Computed values

r²SCAN+U predicts that NaFeO₂ (space group P4₁2₁2) has a Pugh's ductility index (B/G) of 3.19, a compressional wave velocity of 5.54 km/s, a transverse sound velocity of 2.60 km/s, a Debye-averaged speed of sound of 2.93 km/s, a Debye temp. of 363 K and a theoretical minimum κL of 1.0 W/m·K.